Calculations on L12 Ir₃Zr in Pm3̄m ((001) top surface, current along [100], single crystal with fully diffuse surfaces) with r²SCAN + a Boltzmann size-effect model (remark: not checked against measurements; its bulk resistivity comes from a calculation that missed its lab check) yield a thin-film resistivity at 295 K and 5 nm thickness of 17.8 μΩ-cm, a thin-film resistivity at 295 K and 10 nm thickness of 13.6 μΩ-cm and a thin-film resistivity at 295 K and 20 nm thickness of 11.4 μΩ-cm. With r²SCAN + a Boltzmann size-effect model, we obtain for orthorhombic Ni₃Sn in Pmmn ((100) top surface, current along [001], single crystal with fully diffuse surfaces, with the a axis shorter than b) (remark: not checked against measurements; its bulk resistivity comes from a calculation that missed its lab check) a thin-film resistivity at 295 K and 5 nm thickness of 13.0 μΩ-cm, a thin-film resistivity at 295 K and 10 nm thickness of 10.6 μΩ-cm and a thin-film resistivity at 295 K and 20 nm thickness of 9.14 μΩ-cm. With r²SCAN + a Boltzmann size-effect model, we obtain for rhombohedral Mg₂Ni₃Si in R3̄m ((10-10) top surface, current along [-12-10], single crystal with fully diffuse surfaces) (remark: not checked against measurements; its bulk resistivity comes from a calculation that missed its lab check) a thin-film resistivity at 295 K and 5 nm thickness of 46.2 μΩ-cm, a thin-film resistivity at 295 K and 10 nm thickness of 34.9 μΩ-cm and a thin-film resistivity at 295 K and 20 nm thickness of 28.9 μΩ-cm. Calculations on orthorhombic BPd₂ in Pnnm ((110) top surface, current along [001], single crystal with fully diffuse surfaces) with r²SCAN + a Boltzmann size-effect model (remark: not checked against measurements; its bulk resistivity comes from a calculation that missed its lab check) yield a thin-film resistivity at 295 K and 5 nm thickness of 52.4 μΩ-cm, a thin-film resistivity at 295 K and 10 nm thickness of 37.5 μΩ-cm and a thin-film resistivity at 295 K and 20 nm thickness of 29.8 μΩ-cm. Calculations on rock salt zirconium mononitride in Fm3̄m (averaged over orientations, single crystal with fully diffuse surfaces) with r²SCAN with spin–orbit coupling + a Boltzmann size-effect model (remark: not checked against measurements; its bulk resistivity comes from a calculation that missed its lab check; the phonons aren't converged) yield a thin-film resistivity at 295 K and 5 nm thickness of 20.8 μΩ-cm, a thin-film resistivity at 295 K and 10 nm thickness of 17.4 μΩ-cm, a thin-film resistivity at 295 K and 20 nm thickness of 15.8 μΩ-cm and a thin-film resistivity at 295 K and 50 nm thickness of 14.9 μΩ-cm. With r²SCAN + a Boltzmann size-effect model, we obtain for tetragonal Pd₂Si₂Y in I4/mmm ((001) top surface, current in that plane and perpendicular to [100], single crystal with fully diffuse surfaces) (remark: not checked against measurements; its bulk resistivity comes from a calculation that missed its lab check) a thin-film resistivity at 295 K and 5 nm thickness of 36.6 μΩ-cm, a thin-film resistivity at 295 K and 10 nm thickness of 29.4 μΩ-cm and a thin-film resistivity at 295 K and 20 nm thickness of 25.1 μΩ-cm. With r²SCAN + a Boltzmann size-effect model, we obtain for cubic In₂LiPd in Fm3̄m ((001) top surface, current in that plane and perpendicular to [110], single crystal with fully diffuse surfaces) (remark: not checked against measurements; its bulk resistivity comes from a calculation that missed its lab check) a thin-film resistivity at 295 K and 5 nm thickness of 19.0 μΩ-cm, a thin-film resistivity at 295 K and 10 nm thickness of 14.6 μΩ-cm and a thin-film resistivity at 295 K and 20 nm thickness of 12.1 μΩ-cm. With r²SCAN with spin–orbit coupling + a Boltzmann size-effect model, we obtain for B19 MoPt (averaged over orientations, single crystal with fully diffuse surfaces) (remark: not checked against measurements; its bulk resistivity comes from a calculation that missed its lab check) a thin-film resistivity at 295 K and 5 nm thickness of 38.7 μΩ-cm, a thin-film resistivity at 295 K and 10 nm thickness of 31.5 μΩ-cm, a thin-film resistivity at 295 K and 20 nm thickness of 27.9 μΩ-cm and a thin-film resistivity at 295 K and 50 nm thickness of 25.8 μΩ-cm. Calculations on epsilon-dititanium nitride in P4₂/mnm ((111) top surface, current along [10-1], single crystal with fully diffuse surfaces) with r²SCAN + a Boltzmann size-effect model (remark: not checked against measurements; its bulk resistivity comes from a calculation that missed its lab check) yield a thin-film resistivity at 295 K and 5 nm thickness of 51.0 μΩ-cm, a thin-film resistivity at 295 K and 10 nm thickness of 40.6 μΩ-cm and a thin-film resistivity at 295 K and 20 nm thickness of 35.3 μΩ-cm. Calculations on orthorhombic NbRh in Pmma (averaged over orientations, single crystal with fully diffuse surfaces) with PBEsol + a Boltzmann size-effect model (remark: not checked against measurements; its bulk resistivity comes from a calculation that missed its lab check; the lattice has imaginary phonons at 295 K in one or more functionals) yield a thin-film resistivity at 295 K and 5 nm thickness of 44.4 μΩ-cm, a thin-film resistivity at 295 K and 10 nm thickness of 39.6 μΩ-cm, a thin-film resistivity at 295 K and 20 nm thickness of 37.4 μΩ-cm and a thin-film resistivity at 295 K and 50 nm thickness of 36.1 μΩ-cm. Calculations on cubic zirconium trialuminide (averaged over orientations, single crystal with fully diffuse surfaces) with PBEsol + a Boltzmann size-effect model (remark: not checked against measurements; its bulk resistivity comes from a calculation that missed its lab check) yield a thin-film resistivity at 295 K and 5 nm thickness of 17.9 μΩ-cm, a thin-film resistivity at 295 K and 10 nm thickness of 13.6 μΩ-cm, a thin-film resistivity at 295 K and 20 nm thickness of 11.3 μΩ-cm and a thin-film resistivity at 295 K and 50 nm thickness of 9.92 μΩ-cm. Calculations on Ag in Fm-3m ((111) top surface, current in that plane and perpendicular to [10-1], single crystal with fully diffuse surfaces) with r²SCAN + a Boltzmann size-effect model yield a thin-film resistivity at 295 K and 5 nm thickness of 7.60 μΩ-cm, a thin-film resistivity at 295 K and 10 nm thickness of 4.92 μΩ-cm and a thin-film resistivity at 295 K and 20 nm thickness of 3.44 μΩ-cm. With r²SCAN + a Boltzmann size-effect model, we obtain for AlC₂Ta₃ MAX phase (averaged over orientations, single crystal with fully diffuse surfaces) (remark: not checked against measurements; its bulk resistivity comes from a calculation that missed its lab check) a thin-film resistivity at 295 K and 5 nm thickness of 94.7 μΩ-cm, a thin-film resistivity at 295 K and 10 nm thickness of 64.1 μΩ-cm, a thin-film resistivity at 295 K and 20 nm thickness of 46.7 μΩ-cm and a thin-film resistivity at 295 K and 50 nm thickness of 35.0 μΩ-cm. Calculations on hexagonal NbRh₃ in P6₃/mmc ((10-10) top surface, current in that plane and perpendicular to [0001], single crystal with fully diffuse surfaces) with r²SCAN + a Boltzmann size-effect model (remark: not checked against measurements; its bulk resistivity comes from a calculation that missed its lab check) yield a thin-film resistivity at 295 K and 5 nm thickness of 21.6 μΩ-cm, a thin-film resistivity at 295 K and 10 nm thickness of 16.5 μΩ-cm and a thin-film resistivity at 295 K and 20 nm thickness of 13.8 μΩ-cm. With r²SCAN + a Boltzmann size-effect model, we obtain for CaCu2Ge2 in I4/mmm ((001) top surface, current in that plane and perpendicular to [100], single crystal with fully diffuse surfaces) (remark: not checked against measurements; its bulk resistivity comes from a calculation that missed its lab check) a thin-film resistivity at 295 K and 5 nm thickness of 24.3 μΩ-cm, a thin-film resistivity at 295 K and 10 nm thickness of 18.7 μΩ-cm and a thin-film resistivity at 295 K and 20 nm thickness of 15.3 μΩ-cm. With r²SCAN + a Boltzmann size-effect model, we obtain for B2 AgSc in Pm3̄m ((110) top surface, current along [001], single crystal with fully diffuse surfaces) (remark: not checked against measurements; its bulk resistivity comes from a calculation that missed its lab check) a thin-film resistivity at 295 K and 5 nm thickness of 24.7 μΩ-cm, a thin-film resistivity at 295 K and 10 nm thickness of 21.9 μΩ-cm and a thin-film resistivity at 295 K and 20 nm thickness of 20.5 μΩ-cm. Calculations on C11b tungsten silicide ((110) top surface, current in that plane and perpendicular to [1-11], single crystal with fully diffuse surfaces) with r²SCAN + a Boltzmann size-effect model (remark: not checked against measurements; its bulk resistivity comes from a calculation that missed its lab check) yield a thin-film resistivity at 295 K and 5 nm thickness of 45.3 μΩ-cm, a thin-film resistivity at 295 K and 10 nm thickness of 30.2 μΩ-cm and a thin-film resistivity at 295 K and 20 nm thickness of 21.5 μΩ-cm. Calculations on tetragonal Cu₂Si₂Y in I4/mmm ((100) top surface, current in that plane and perpendicular to [010], single crystal with fully diffuse surfaces) with r²SCAN + a Boltzmann size-effect model (remark: not checked against measurements; its bulk resistivity comes from a calculation that missed its lab check) yield a thin-film resistivity at 295 K and 5 nm thickness of 22.3 μΩ-cm, a thin-film resistivity at 295 K and 10 nm thickness of 16.3 μΩ-cm and a thin-film resistivity at 295 K and 20 nm thickness of 13.0 μΩ-cm. Calculations on L10 PtZn in P4/mmm ((001) top surface, current along [100], single crystal with fully diffuse surfaces) with r²SCAN + a Boltzmann size-effect model (remark: not checked against measurements; its bulk resistivity comes from a calculation that missed its lab check) yield a thin-film resistivity at 295 K and 5 nm thickness of 20.1 μΩ-cm, a thin-film resistivity at 295 K and 10 nm thickness of 12.6 μΩ-cm and a thin-film resistivity at 295 K and 20 nm thickness of 8.27 μΩ-cm. Calculations on rhombohedral Cu₂GaSr in R3̄m ((11-20) top surface, current along [1-10-1], single crystal with fully diffuse surfaces) with r²SCAN + a Boltzmann size-effect model (remark: not checked against measurements; its bulk resistivity comes from a calculation that missed its lab check) yield a thin-film resistivity at 295 K and 5 nm thickness of 138 μΩ-cm, a thin-film resistivity at 295 K and 10 nm thickness of 104 μΩ-cm and a thin-film resistivity at 295 K and 20 nm thickness of 85.5 μΩ-cm. Calculations on L12 Al₃Lu in Pm3̄m (averaged over orientations, single crystal with fully diffuse surfaces) with RPBE + a Boltzmann size-effect model (remark: not checked against measurements; its bulk resistivity comes from a calculation that missed its lab check) yield a thin-film resistivity at 295 K and 5 nm thickness of 20.7 μΩ-cm, a thin-film resistivity at 295 K and 10 nm thickness of 15.2 μΩ-cm, a thin-film resistivity at 295 K and 20 nm thickness of 12.1 μΩ-cm and a thin-film resistivity at 295 K and 50 nm thickness of 10.2 μΩ-cm. With PBEsol + a Boltzmann size-effect model, we obtain for hexagonal Al₂Pt₃Sr in P6/mmm ((11-20) top surface, current along [0001], single crystal with fully diffuse surfaces) (remark: not checked against measurements; its bulk resistivity comes from a calculation that missed its lab check; the lattice has imaginary phonons at 295 K in one or more functionals) a thin-film resistivity at 295 K and 5 nm thickness of 8.16 μΩ-cm, a thin-film resistivity at 295 K and 10 nm thickness of 6.61 μΩ-cm and a thin-film resistivity at 295 K and 20 nm thickness of 5.83 μΩ-cm. Calculations on CrB-type AlHf ((010) top surface, current in that plane and perpendicular to [100], single crystal with fully diffuse surfaces) with r²SCAN + a Boltzmann size-effect model (remark: not checked against measurements; its bulk resistivity comes from a calculation that missed its lab check) yield a thin-film resistivity at 295 K and 5 nm thickness of 48.8 μΩ-cm, a thin-film resistivity at 295 K and 10 nm thickness of 42.9 μΩ-cm and a thin-film resistivity at 295 K and 20 nm thickness of 39.7 μΩ-cm. With r²SCAN + a Boltzmann size-effect model, we obtain for L12 NbRu₃ in Pm3̄m ((110) top surface, current along [001], single crystal with fully diffuse surfaces) (remark: not checked against measurements; its bulk resistivity comes from a calculation that missed its lab check) a thin-film resistivity at 295 K and 5 nm thickness of 18.0 μΩ-cm, a thin-film resistivity at 295 K and 10 nm thickness of 15.4 μΩ-cm and a thin-film resistivity at 295 K and 20 nm thickness of 14.1 μΩ-cm.